First-principles data

r2SCAN meta-GGA predicts that FePt2Ga (space group P4/mmm) has a magnetic moment of 0.85 μB per atom.

SCAN gives Cr3Si (space group Pm-3n) (+3% biaxial strain in the (001) plane, other dimensions held) a density of states within about 0.2 eV of the Fermi level of 0.687 states/eV per atom, an energy relative to the unstrained cell of 37.44 meV/atom and a mean in-plane stress, positive in tension of 17.12 GPa.

DFT (PBEsol) gives lithium hexafluorogermanate (space group R3) a shear modulus (Hill average) of 21.94 GPa, a Young's modulus (Hill average) of 55.57 GPa, an elastic constant C11 of 86.83 GPa, an elastic constant C12 of 28.23 GPa and an elastic constant C13 of 18.08 GPa.

r2SCAN meta-GGA gives Ta₂Au₃ (space group I4/mmm) (-1% uniaxial deformation along [100]) a density of states within about 0.2 eV of the Fermi level of 0.543 states/eV per atom, an energy relative to the unstrained cell of 1.324 meV/atom and a uniaxial stress, positive in tension of -2.184 GPa.